Calculated properties

- WNi3Rh2 (Cmmm): r2SCAN meta-GGA site moments (Rh) 0.07 μB